Relaxed structures from a DFT study of these cases:
- a 2-atom In cluster on bare TiC(100)
- a single In adatom on bare TiC(100)
- a 3-atom In cluster on bare TiC(100)
- a 4-atom In cluster on bare TiC(100)
- a 5-atom In cluster on bare TiC(100)
- a 6-atom In cluster on bare TiC(100)

They can include metastable forms and reference structures, such as a clean host or a free molecule. Learned potentials proposed many of the starting structures, and made any amorphous part.

A slab (C52In5Ti52), relaxed in RPBE with the first 52 atoms held:
109
Lattice="11.0156 0 0 0 11.0156 0 0 0 25" pbc="T T F"
C 0 0 2
Ti 2.118 0.424 2
C 4.237 0.847 2
Ti 6.355 1.271 2
C 8.474 1.695 2
Ti 10.592 2.118 2
C 1.695 2.542 2
Ti 3.813 2.966 2
C 5.932 3.389 2
Ti 8.05 3.813 2
C 10.168 4.237 2
Ti 1.271 4.66 2
C 3.389 5.084 2
Ti 5.508 5.508 2
C 7.626 5.932 2
Ti 9.745 6.355 2
C 0.847 6.779 2
Ti 2.966 7.202 2
C 5.084 7.626 2
Ti 7.202 8.05 2
C 9.321 8.474 2
Ti 0.424 8.897 2
C 2.542 9.321 2
Ti 4.66 9.745 2
C 6.779 10.168 2
Ti 8.897 10.592 2
Ti 0 0 4.16
C 2.118 0.424 4.16
Ti 4.237 0.847 4.16
C 6.355 1.271 4.16
Ti 8.474 1.695 4.16
C 10.592 2.118 4.16
Ti 1.695 2.542 4.16
C 3.813 2.966 4.16
Ti 5.932 3.389 4.16
C 8.05 3.813 4.16
Ti 10.168 4.237 4.16
C 1.271 4.66 4.16
Ti 3.389 5.084 4.16
C 5.508 5.508 4.16
Ti 7.626 5.932 4.16
C 9.745 6.355 4.16
Ti 0.847 6.779 4.16
C 2.966 7.202 4.16
Ti 5.084 7.626 4.16
C 7.202 8.05 4.16
Ti 9.321 8.474 4.16
C 0.424 8.897 4.16
Ti 2.542 9.321 4.16
C 4.66 9.745 4.16
Ti 6.779 10.168 4.16
C 8.897 10.592 4.16
Ti 2.111 0.424 6.327
Ti 6.359 1.273 6.323
Ti 10.59 2.12 6.319
Ti 3.813 2.973 6.324
Ti 8.048 3.813 6.321
C 10.167 4.236 6.345
Ti 1.27 4.659 6.32
Ti 5.509 5.508 6.322
C 7.626 5.931 6.345
Ti 9.744 6.355 6.32
Ti 2.965 7.201 6.32
Ti 7.203 8.049 6.319
Ti 0.422 8.895 6.317
Ti 4.667 9.74 6.321
Ti 8.899 10.591 6.325
C 4.239 0.85 6.362
C 8.471 1.694 6.352
C 1.691 2.547 6.353
C 5.932 3.389 6.358
C 3.389 5.084 6.354
C 0.847 6.782 6.352
C 5.086 7.625 6.35
C 9.325 8.474 6.353
C 2.54 9.317 6.355
C 6.779 10.167 6.358
C 11.014 11.012 6.356
Ti 4.229 0.849 8.429
Ti 10.16 4.24 8.445
Ti 7.631 5.931 8.445
Ti 2.549 9.309 8.443
Ti 11.001 0.008 8.463
Ti 8.486 1.699 8.451
Ti 1.67 2.56 8.46
Ti 5.943 3.406 8.471
Ti 3.385 5.097 8.459
Ti 0.838 6.762 8.454
Ti 5.096 7.607 8.452
Ti 9.313 8.464 8.45
Ti 6.799 10.153 8.47
C 2.115 0.429 8.55
C 6.372 1.274 8.608
C 10.583 2.124 8.565
C 3.809 2.975 8.595
C 8.056 3.82 8.566
C 1.259 4.667 8.565
C 5.513 5.513 8.564
C 9.738 6.348 8.561
C 2.965 7.196 8.581
C 7.212 8.041 8.568
C 0.416 8.893 8.636
C 4.663 9.737 8.58
C 8.9 10.588 8.567
In 2.076 0.463 10.974
In 4.593 9.595 11.048
In 6.233 1.204 11.082
In 3.742 3.07 11.103
In 0.807 8.529 11.196

A slab (C52In5Ti52), relaxed in PBEsol with the first 52 atoms held:
109
Lattice="11.0156 0 0 0 11.0156 0 0 0 25" pbc="T T F"
C 0 0 2
Ti 2.118 0.424 2
C 4.237 0.847 2
Ti 6.355 1.271 2
C 8.474 1.695 2
Ti 10.592 2.118 2
C 1.695 2.542 2
Ti 3.813 2.966 2
C 5.932 3.389 2
Ti 8.05 3.813 2
C 10.168 4.237 2
Ti 1.271 4.66 2
C 3.389 5.084 2
Ti 5.508 5.508 2
C 7.626 5.932 2
Ti 9.745 6.355 2
C 0.847 6.779 2
Ti 2.966 7.202 2
C 5.084 7.626 2
Ti 7.202 8.05 2
C 9.321 8.474 2
Ti 0.424 8.897 2
C 2.542 9.321 2
Ti 4.66 9.745 2
C 6.779 10.168 2
Ti 8.897 10.592 2
Ti 0 0 4.16
C 2.118 0.424 4.16
Ti 4.237 0.847 4.16
C 6.355 1.271 4.16
Ti 8.474 1.695 4.16
C 10.592 2.118 4.16
Ti 1.695 2.542 4.16
C 3.813 2.966 4.16
Ti 5.932 3.389 4.16
C 8.05 3.813 4.16
Ti 10.168 4.237 4.16
C 1.271 4.66 4.16
Ti 3.389 5.084 4.16
C 5.508 5.508 4.16
Ti 7.626 5.932 4.16
C 9.745 6.355 4.16
Ti 0.847 6.779 4.16
C 2.966 7.202 4.16
Ti 5.084 7.626 4.16
C 7.202 8.05 4.16
Ti 9.321 8.474 4.16
C 0.424 8.897 4.16
Ti 2.542 9.321 4.16
C 4.66 9.745 4.16
Ti 6.779 10.168 4.16
C 8.897 10.592 4.16
Ti 2.107 0.425 6.272
C 4.237 0.85 6.296
Ti 6.361 1.274 6.275
C 8.472 1.694 6.299
Ti 10.588 2.12 6.272
C 1.689 2.549 6.297
Ti 3.811 2.977 6.275
C 5.933 3.389 6.304
Ti 8.048 3.814 6.275
C 10.166 4.237 6.293
Ti 1.269 4.66 6.274
C 3.389 5.084 6.302
Ti 5.509 5.508 6.276
C 7.626 5.931 6.293
Ti 9.745 6.355 6.275
C 0.846 6.782 6.302
Ti 2.966 7.197 6.273
C 5.088 7.623 6.297
Ti 7.204 8.048 6.273
C 9.325 8.474 6.301
Ti 0.421 8.895 6.274
C 2.541 9.315 6.294
Ti 4.671 9.736 6.269
C 6.782 10.166 6.303
Ti 8.899 10.592 6.277
C 11.014 11.014 6.301
Ti 4.221 0.845 8.307
Ti 2.557 9.308 8.33
Ti 11.003 0.01 8.368
C 2.117 0.427 8.427
Ti 8.486 1.7 8.358
Ti 1.667 2.562 8.363
Ti 5.942 3.405 8.377
Ti 10.16 4.241 8.352
Ti 3.385 5.098 8.368
Ti 7.631 5.931 8.353
Ti 0.84 6.763 8.368
Ti 5.097 7.605 8.36
Ti 9.313 8.466 8.358
Ti 6.8 10.153 8.373
C 6.374 1.274 8.483
C 10.584 2.126 8.457
C 3.807 2.971 8.471
C 8.056 3.82 8.461
C 1.258 4.669 8.459
C 5.513 5.513 8.461
C 9.737 6.348 8.456
C 2.968 7.196 8.471
C 7.214 8.041 8.461
C 0.419 8.9 8.509
C 4.665 9.738 8.451
C 8.901 10.59 8.462
In 2.096 0.462 10.756
In 6.098 1.147 10.826
In 4.53 9.63 10.806
In 3.741 2.975 10.854
In 0.843 8.642 10.923

A slab (C52In5Ti52), relaxed in RPBE with the first 52 atoms held:
109
Lattice="11.0156 0 0 0 11.0156 0 0 0 25" pbc="T T F"
C 0 0 2
Ti 2.118 0.424 2
C 4.237 0.847 2
Ti 6.355 1.271 2
C 8.474 1.695 2
Ti 10.592 2.118 2
C 1.695 2.542 2
Ti 3.813 2.966 2
C 5.932 3.389 2
Ti 8.05 3.813 2
C 10.168 4.237 2
Ti 1.271 4.66 2
C 3.389 5.084 2
Ti 5.508 5.508 2
C 7.626 5.932 2
Ti 9.745 6.355 2
C 0.847 6.779 2
Ti 2.966 7.202 2
C 5.084 7.626 2
Ti 7.202 8.05 2
C 9.321 8.474 2
Ti 0.424 8.897 2
C 2.542 9.321 2
Ti 4.66 9.745 2
C 6.779 10.168 2
Ti 8.897 10.592 2
Ti 0 0 4.16
C 2.118 0.424 4.16
Ti 4.237 0.847 4.16
C 6.355 1.271 4.16
Ti 8.474 1.695 4.16
C 10.592 2.118 4.16
Ti 1.695 2.542 4.16
C 3.813 2.966 4.16
Ti 5.932 3.389 4.16
C 8.05 3.813 4.16
Ti 10.168 4.237 4.16
C 1.271 4.66 4.16
Ti 3.389 5.084 4.16
C 5.508 5.508 4.16
Ti 7.626 5.932 4.16
C 9.745 6.355 4.16
Ti 0.847 6.779 4.16
C 2.966 7.202 4.16
Ti 5.084 7.626 4.16
C 7.202 8.05 4.16
Ti 9.321 8.474 4.16
C 0.424 8.897 4.16
Ti 2.542 9.321 4.16
C 4.66 9.745 4.16
Ti 6.779 10.168 4.16
C 8.897 10.592 4.16
Ti 2.12 0.423 6.32
C 4.238 0.847 6.343
Ti 6.355 1.269 6.32
Ti 10.594 2.112 6.329
Ti 3.814 2.965 6.321
Ti 8.044 3.811 6.329
Ti 1.277 4.662 6.329
Ti 5.507 5.508 6.321
Ti 9.743 6.361 6.328
Ti 2.966 7.204 6.32
C 5.083 7.626 6.343
Ti 7.201 8.05 6.32
Ti 0.424 8.898 6.321
C 2.542 9.322 6.343
Ti 4.66 9.745 6.316
C 6.779 10.167 6.343
Ti 8.896 10.591 6.321
C 0 0.001 6.352
C 8.472 1.693 6.358
C 1.697 2.541 6.358
C 5.933 3.389 6.352
C 10.168 4.237 6.377
C 3.388 5.084 6.352
C 7.624 5.933 6.358
C 0.849 6.781 6.358
C 9.321 8.472 6.351
Ti 4.241 0.839 8.444
Ti 10.168 4.237 8.433
Ti 5.08 7.635 8.445
Ti 2.55 9.325 8.445
Ti 6.77 10.164 8.445
Ti 8.455 1.669 8.469
Ti 1.721 2.524 8.469
Ti 5.912 3.383 8.455
Ti 3.409 5.09 8.454
Ti 7.6 5.95 8.47
Ti 0.866 6.805 8.469
Ti 9.315 8.493 8.454
Ti 0.006 10.996 8.455
C 2.133 0.414 8.564
C 6.345 1.257 8.563
C 10.596 2.103 8.591
C 3.824 2.958 8.563
C 8.035 3.809 8.592
C 1.286 4.664 8.592
C 5.497 5.516 8.564
C 9.741 6.37 8.591
C 2.976 7.217 8.564
C 7.188 8.06 8.564
C 0.432 8.908 8.564
C 4.66 9.745 8.566
C 8.889 10.581 8.563
In 10.605 2.012 11.001
In 7.942 3.802 11.001
In 1.382 4.676 11.003
In 9.732 6.467 11.002
In 10.165 4.237 13.315

A slab (C52In5Ti52), relaxed in PBEsol with the first 52 atoms held:
109
Lattice="11.0156 0 0 0 11.0156 0 0 0 25" pbc="T T F"
C 0 0 2
Ti 2.118 0.424 2
C 4.237 0.847 2
Ti 6.355 1.271 2
C 8.474 1.695 2
Ti 10.592 2.118 2
C 1.695 2.542 2
Ti 3.813 2.966 2
C 5.932 3.389 2
Ti 8.05 3.813 2
C 10.168 4.237 2
Ti 1.271 4.66 2
C 3.389 5.084 2
Ti 5.508 5.508 2
C 7.626 5.932 2
Ti 9.745 6.355 2
C 0.847 6.779 2
Ti 2.966 7.202 2
C 5.084 7.626 2
Ti 7.202 8.05 2
C 9.321 8.474 2
Ti 0.424 8.897 2
C 2.542 9.321 2
Ti 4.66 9.745 2
C 6.779 10.168 2
Ti 8.897 10.592 2
Ti 0 0 4.16
C 2.118 0.424 4.16
Ti 4.237 0.847 4.16
C 6.355 1.271 4.16
Ti 8.474 1.695 4.16
C 10.592 2.118 4.16
Ti 1.695 2.542 4.16
C 3.813 2.966 4.16
Ti 5.932 3.389 4.16
C 8.05 3.813 4.16
Ti 10.168 4.237 4.16
C 1.271 4.66 4.16
Ti 3.389 5.084 4.16
C 5.508 5.508 4.16
Ti 7.626 5.932 4.16
C 9.745 6.355 4.16
Ti 0.847 6.779 4.16
C 2.966 7.202 4.16
Ti 5.084 7.626 4.16
C 7.202 8.05 4.16
Ti 9.321 8.474 4.16
C 0.424 8.897 4.16
Ti 2.542 9.321 4.16
C 4.66 9.745 4.16
Ti 6.779 10.168 4.16
C 8.897 10.592 4.16
C 0 0 6.299
Ti 2.121 0.422 6.273
C 4.238 0.847 6.292
Ti 6.354 1.268 6.273
C 8.47 1.691 6.302
Ti 10.595 2.109 6.277
C 1.699 2.539 6.302
Ti 3.815 2.965 6.273
C 5.931 3.389 6.299
Ti 8.041 3.811 6.277
C 10.168 4.237 6.307
Ti 1.28 4.663 6.277
C 3.389 5.084 6.299
Ti 5.506 5.509 6.273
C 7.622 5.935 6.302
Ti 9.742 6.364 6.277
C 0.851 6.783 6.302
Ti 2.967 7.205 6.273
C 5.083 7.627 6.292
Ti 7.2 8.052 6.273
C 9.321 8.474 6.299
Ti 0.425 8.899 6.273
C 2.542 9.322 6.292
Ti 4.66 9.745 6.27
C 6.779 10.167 6.292
Ti 8.896 10.59 6.273
Ti 10.168 4.237 8.316
Ti 4.242 0.839 8.35
Ti 8.455 1.667 8.369
Ti 1.722 2.523 8.369
Ti 5.912 3.383 8.361
Ti 3.408 5.09 8.361
Ti 7.599 5.95 8.369
Ti 0.866 6.806 8.369
Ti 5.079 7.635 8.35
Ti 9.315 8.493 8.361
Ti 2.55 9.326 8.35
Ti 6.771 10.164 8.35
Ti 0.006 10.997 8.361
C 2.132 0.414 8.458
C 6.346 1.258 8.458
C 10.596 2.104 8.461
C 3.823 2.958 8.458
C 8.035 3.809 8.461
C 1.285 4.664 8.461
C 5.497 5.515 8.458
C 9.741 6.37 8.461
C 2.975 7.216 8.458
C 7.189 8.059 8.458
C 0.431 8.908 8.458
C 4.66 9.745 8.458
C 8.89 10.582 8.459
In 10.59 2.089 10.775
In 8.021 3.816 10.774
In 1.302 4.657 10.776
In 9.749 6.385 10.775
In 10.163 4.237 13.015

A slab (C52In6Ti52), relaxed in r2SCAN+rVV10 with the first 52 atoms held:
110
Lattice="11.0156 0 0 0 11.0156 0 0 0 25" pbc="T T F"
C 0 0 2
Ti 2.118 0.424 2
C 4.237 0.847 2
Ti 6.355 1.271 2
C 8.474 1.695 2
Ti 10.592 2.118 2
C 1.695 2.542 2
Ti 3.813 2.966 2
C 5.932 3.389 2
Ti 8.05 3.813 2
C 10.168 4.237 2
Ti 1.271 4.66 2
C 3.389 5.084 2
Ti 5.508 5.508 2
C 7.626 5.932 2
Ti 9.745 6.355 2
C 0.847 6.779 2
Ti 2.966 7.202 2
C 5.084 7.626 2
Ti 7.202 8.05 2
C 9.321 8.474 2
Ti 0.424 8.897 2
C 2.542 9.321 2
Ti 4.66 9.745 2
C 6.779 10.168 2
Ti 8.897 10.592 2
Ti 0 0 4.16
C 2.118 0.424 4.16
Ti 4.237 0.847 4.16
C 6.355 1.271 4.16
Ti 8.474 1.695 4.16
C 10.592 2.118 4.16
Ti 1.695 2.542 4.16
C 3.813 2.966 4.16
Ti 5.932 3.389 4.16
C 8.05 3.813 4.16
Ti 10.168 4.237 4.16
C 1.271 4.66 4.16
Ti 3.389 5.084 4.16
C 5.508 5.508 4.16
Ti 7.626 5.932 4.16
C 9.745 6.355 4.16
Ti 0.847 6.779 4.16
C 2.966 7.202 4.16
Ti 5.084 7.626 4.16
C 7.202 8.05 4.16
Ti 9.321 8.474 4.16
C 0.424 8.897 4.16
Ti 2.542 9.321 4.16
C 4.66 9.745 4.16
Ti 6.779 10.168 4.16
C 8.897 10.592 4.16
Ti 2.108 0.422 6.292
C 4.238 0.85 6.324
Ti 6.363 1.273 6.295
C 8.471 1.694 6.327
Ti 10.588 2.12 6.295
C 1.688 2.549 6.33
Ti 3.812 2.973 6.297
C 5.934 3.389 6.327
Ti 8.046 3.813 6.295
C 10.169 4.238 6.326
Ti 1.268 4.663 6.292
C 3.386 5.086 6.33
Ti 5.513 5.509 6.294
C 7.625 5.931 6.318
Ti 9.742 6.355 6.297
C 0.847 6.78 6.329
Ti 2.965 7.198 6.291
C 5.088 7.624 6.323
Ti 7.203 8.049 6.293
C 9.325 8.474 6.327
Ti 0.42 8.896 6.289
C 2.542 9.318 6.32
Ti 4.672 9.74 6.29
C 6.78 10.168 6.329
Ti 8.898 10.591 6.3
C 11.014 11.01 6.328
Ti 10.994 0.002 8.41
Ti 4.226 0.854 8.355
Ti 8.486 1.698 8.405
Ti 1.666 2.544 8.393
Ti 5.947 3.407 8.412
Ti 10.141 4.241 8.399
Ti 3.408 5.098 8.4
Ti 7.629 5.934 8.394
Ti 0.835 6.779 8.401
Ti 5.101 7.609 8.397
Ti 9.307 8.465 8.4
Ti 2.562 9.313 8.367
Ti 6.801 10.156 8.416
C 2.116 0.42 8.481
C 6.361 1.277 8.534
C 10.578 2.12 8.499
C 3.812 2.969 8.498
C 8.054 3.821 8.499
C 5.513 5.512 8.494
C 9.726 6.352 8.488
C 2.974 7.203 8.519
C 7.212 8.043 8.499
C 4.668 9.737 8.496
C 8.898 10.589 8.498
C 1.263 4.665 8.561
C 0.42 8.893 8.559
In 1.997 0.45 10.83
In 4.549 9.77 10.838
In 6.226 1.244 10.921
In 3.735 2.946 10.867
In 0.981 8.491 10.936
In 1.255 4.921 10.981

A slab (C52In6Ti52), relaxed in r2SCAN+rVV10 with the first 52 atoms held:
110
Lattice="11.0156 0 0 0 11.0156 0 0 0 25" pbc="T T F"
C 0 0 2
Ti 2.118 0.424 2
C 4.237 0.847 2
Ti 6.355 1.271 2
C 8.474 1.695 2
Ti 10.592 2.118 2
C 1.695 2.542 2
Ti 3.813 2.966 2
C 5.932 3.389 2
Ti 8.05 3.813 2
C 10.168 4.237 2
Ti 1.271 4.66 2
C 3.389 5.084 2
Ti 5.508 5.508 2
C 7.626 5.932 2
Ti 9.745 6.355 2
C 0.847 6.779 2
Ti 2.966 7.202 2
C 5.084 7.626 2
Ti 7.202 8.05 2
C 9.321 8.474 2
Ti 0.424 8.897 2
C 2.542 9.321 2
Ti 4.66 9.745 2
C 6.779 10.168 2
Ti 8.897 10.592 2
Ti 0 0 4.16
C 2.118 0.424 4.16
Ti 4.237 0.847 4.16
C 6.355 1.271 4.16
Ti 8.474 1.695 4.16
C 10.592 2.118 4.16
Ti 1.695 2.542 4.16
C 3.813 2.966 4.16
Ti 5.932 3.389 4.16
C 8.05 3.813 4.16
Ti 10.168 4.237 4.16
C 1.271 4.66 4.16
Ti 3.389 5.084 4.16
C 5.508 5.508 4.16
Ti 7.626 5.932 4.16
C 9.745 6.355 4.16
Ti 0.847 6.779 4.16
C 2.966 7.202 4.16
Ti 5.084 7.626 4.16
C 7.202 8.05 4.16
Ti 9.321 8.474 4.16
C 0.424 8.897 4.16
Ti 2.542 9.321 4.16
C 4.66 9.745 4.16
Ti 6.779 10.168 4.16
C 8.897 10.592 4.16
C 11.011 -0.001 6.326
Ti 2.118 0.424 6.294
C 4.231 0.844 6.324
Ti 6.356 1.265 6.297
C 8.476 1.693 6.327
Ti 10.594 2.118 6.297
C 1.694 2.539 6.325
Ti 3.804 2.959 6.291
C 5.931 3.389 6.321
Ti 8.059 3.82 6.291
C 10.169 4.239 6.325
Ti 1.27 4.661 6.297
C 3.387 5.086 6.328
Ti 5.508 5.514 6.297
C 7.632 5.935 6.324
Ti 9.745 6.354 6.294
C 0.852 6.78 6.326
Ti 2.964 7.202 6.291
C 5.082 7.626 6.327
Ti 7.207 8.053 6.295
C 9.32 8.479 6.326
Ti 0.424 8.897 6.299
C 2.543 9.315 6.327
Ti 4.656 9.742 6.295
C 6.781 10.168 6.327
Ti 8.899 10.592 6.291
Ti 4.217 0.824 8.408
Ti 8.485 1.707 8.395
Ti 1.676 2.532 8.408
Ti 5.932 3.389 8.351
Ti 10.187 4.246 8.408
Ti 3.378 5.072 8.395
Ti 7.646 5.955 8.408
Ti 0.832 6.781 8.401
Ti 5.1 7.637 8.397
Ti 9.331 8.467 8.4
Ti 2.532 9.327 8.4
Ti 6.763 10.157 8.397
Ti 0.016 11.014 8.401
C 2.109 0.41 8.496
C 6.345 1.269 8.483
C 10.599 2.116 8.499
C 3.804 2.961 8.502
C 8.059 3.818 8.501
C 1.263 4.662 8.499
C 5.518 5.51 8.483
C 9.754 6.369 8.496
C 7.205 8.056 8.499
C 0.424 8.897 8.488
C 4.658 9.739 8.499
C 2.966 7.199 8.569
C 8.897 10.595 8.568
In 6.316 1.349 10.831
In 5.548 5.428 10.831
In 3.782 2.955 10.89
In 8.082 3.824 10.89
In 2.959 7.213 11.01
In 8.908 10.584 11.009

A slab (C52In6Ti52), relaxed in r2SCAN+rVV10 with the first 52 atoms held:
110
Lattice="11.0156 0 0 0 11.0156 0 0 0 25" pbc="T T F"
C 0 0 2
Ti 2.118 0.424 2
C 4.237 0.847 2
Ti 6.355 1.271 2
C 8.474 1.695 2
Ti 10.592 2.118 2
C 1.695 2.542 2
Ti 3.813 2.966 2
C 5.932 3.389 2
Ti 8.05 3.813 2
C 10.168 4.237 2
Ti 1.271 4.66 2
C 3.389 5.084 2
Ti 5.508 5.508 2
C 7.626 5.932 2
Ti 9.745 6.355 2
C 0.847 6.779 2
Ti 2.966 7.202 2
C 5.084 7.626 2
Ti 7.202 8.05 2
C 9.321 8.474 2
Ti 0.424 8.897 2
C 2.542 9.321 2
Ti 4.66 9.745 2
C 6.779 10.168 2
Ti 8.897 10.592 2
Ti 0 0 4.16
C 2.118 0.424 4.16
Ti 4.237 0.847 4.16
C 6.355 1.271 4.16
Ti 8.474 1.695 4.16
C 10.592 2.118 4.16
Ti 1.695 2.542 4.16
C 3.813 2.966 4.16
Ti 5.932 3.389 4.16
C 8.05 3.813 4.16
Ti 10.168 4.237 4.16
C 1.271 4.66 4.16
Ti 3.389 5.084 4.16
C 5.508 5.508 4.16
Ti 7.626 5.932 4.16
C 9.745 6.355 4.16
Ti 0.847 6.779 4.16
C 2.966 7.202 4.16
Ti 5.084 7.626 4.16
C 7.202 8.05 4.16
Ti 9.321 8.474 4.16
C 0.424 8.897 4.16
Ti 2.542 9.321 4.16
C 4.66 9.745 4.16
Ti 6.779 10.168 4.16
C 8.897 10.592 4.16
C 0.002 0 6.316
Ti 2.12 0.42 6.289
C 4.237 0.846 6.315
Ti 6.354 1.268 6.292
C 8.472 1.693 6.322
Ti 10.594 2.115 6.293
C 1.696 2.545 6.323
Ti 3.813 2.962 6.295
C 5.932 3.387 6.328
Ti 8.045 3.804 6.293
C 10.173 4.234 6.331
Ti 1.274 4.659 6.292
C 3.387 5.083 6.334
Ti 5.503 5.507 6.295
C 7.624 5.932 6.327
Ti 9.752 6.36 6.3
C 0.85 6.777 6.331
Ti 2.966 7.205 6.297
C 5.082 7.626 6.327
Ti 7.198 8.06 6.295
C 9.323 8.479 6.324
Ti 0.425 8.903 6.29
C 2.543 9.322 6.317
Ti 4.659 9.745 6.294
C 6.778 10.167 6.322
Ti 8.897 10.593 6.291
Ti 0.007 0.003 8.394
Ti 4.234 0.839 8.394
Ti 8.475 1.666 8.399
Ti 1.706 2.511 8.395
Ti 5.916 3.358 8.41
Ti 10.163 4.213 8.389
Ti 3.394 5.08 8.407
Ti 7.63 5.937 8.358
Ti 0.863 6.811 8.403
Ti 5.066 7.643 8.412
Ti 9.334 8.508 8.404
Ti 2.542 9.33 8.396
Ti 6.771 10.185 8.402
C 2.12 0.423 8.496
C 6.351 1.257 8.495
C 10.6 2.105 8.503
C 3.816 2.946 8.495
C 8.053 3.799 8.508
C 5.496 5.502 8.514
C 9.744 6.365 8.483
C 2.962 7.216 8.5
C 7.197 8.058 8.509
C 0.431 8.911 8.497
C 4.652 9.752 8.497
C 8.903 10.6 8.494
C 1.283 4.66 8.561
In 8.067 3.773 10.836
In 9.696 6.421 10.775
In 1.18 4.486 10.873
In 5.638 5.508 10.869
In 7.214 8.077 10.901
In 10.118 4.469 13.099

A slab (C52In6Ti52), relaxed in r2SCAN+rVV10 with the first 52 atoms held:
110
Lattice="11.0156 0 0 0 11.0156 0 0 0 25" pbc="T T F"
C 0 0 2
Ti 2.118 0.424 2
C 4.237 0.847 2
Ti 6.355 1.271 2
C 8.474 1.695 2
Ti 10.592 2.118 2
C 1.695 2.542 2
Ti 3.813 2.966 2
C 5.932 3.389 2
Ti 8.05 3.813 2
C 10.168 4.237 2
Ti 1.271 4.66 2
C 3.389 5.084 2
Ti 5.508 5.508 2
C 7.626 5.932 2
Ti 9.745 6.355 2
C 0.847 6.779 2
Ti 2.966 7.202 2
C 5.084 7.626 2
Ti 7.202 8.05 2
C 9.321 8.474 2
Ti 0.424 8.897 2
C 2.542 9.321 2
Ti 4.66 9.745 2
C 6.779 10.168 2
Ti 8.897 10.592 2
Ti 0 0 4.16
C 2.118 0.424 4.16
Ti 4.237 0.847 4.16
C 6.355 1.271 4.16
Ti 8.474 1.695 4.16
C 10.592 2.118 4.16
Ti 1.695 2.542 4.16
C 3.813 2.966 4.16
Ti 5.932 3.389 4.16
C 8.05 3.813 4.16
Ti 10.168 4.237 4.16
C 1.271 4.66 4.16
Ti 3.389 5.084 4.16
C 5.508 5.508 4.16
Ti 7.626 5.932 4.16
C 9.745 6.355 4.16
Ti 0.847 6.779 4.16
C 2.966 7.202 4.16
Ti 5.084 7.626 4.16
C 7.202 8.05 4.16
Ti 9.321 8.474 4.16
C 0.424 8.897 4.16
Ti 2.542 9.321 4.16
C 4.66 9.745 4.16
Ti 6.779 10.168 4.16
C 8.897 10.592 4.16
Ti 2.116 0.413 6.3
C 4.241 0.845 6.327
Ti 6.358 1.272 6.294
C 8.474 1.695 6.325
Ti 10.579 2.118 6.296
C 1.693 2.543 6.326
Ti 3.82 2.977 6.293
C 5.933 3.394 6.323
Ti 8.051 3.816 6.295
C 10.168 4.238 6.328
Ti 1.267 4.669 6.297
C 3.391 5.085 6.331
Ti 5.51 5.508 6.294
C 7.628 5.932 6.318
Ti 9.743 6.353 6.296
C 0.847 6.776 6.326
Ti 2.966 7.203 6.3
C 5.084 7.631 6.329
Ti 7.204 8.049 6.294
C 9.322 8.471 6.317
Ti 0.419 8.893 6.292
C 2.545 9.319 6.333
Ti 4.664 9.741 6.292
C 6.776 10.166 6.325
Ti 8.899 10.59 6.293
C 11.011 11.01 6.325
Ti 4.253 0.866 8.376
Ti 8.456 1.692 8.403
Ti 1.688 2.533 8.351
Ti 5.961 3.406 8.399
Ti 10.149 4.25 8.417
Ti 3.406 5.11 8.418
Ti 7.628 5.938 8.395
Ti 0.839 6.792 8.401
Ti 5.098 7.611 8.399
Ti 9.317 8.462 8.394
Ti 2.526 9.296 8.41
Ti 6.809 10.161 8.398
Ti 10.989 10.988 8.406
C 2.11 0.42 8.479
C 6.367 1.272 8.501
C 10.582 2.119 8.507
C 3.824 2.968 8.506
C 8.043 3.819 8.496
C 1.269 4.673 8.525
C 5.519 5.52 8.498
C 9.738 6.361 8.499
C 2.969 7.205 8.499
C 7.214 8.042 8.493
C 0.417 8.885 8.497
C 8.89 10.579 8.492
C 4.666 9.732 8.569
In 2.034 0.444 10.769
In 3.902 2.939 10.827
In 10.544 2.053 10.897
In 1.341 4.425 10.865
In 4.879 10.115 10.861
In 3.942 0.842 13.138
